DFT results

## cubic carbon (C) in Fd-3m, substitutional N impurity complexed with a substitutional Mg impurity, C3v-symmetric defect, net charge +1
PBEsol at r2SCAN's lattice results
interatomic distance d_N–C from the defect N, averaged over 3 adjacent C atoms: 1.485 Å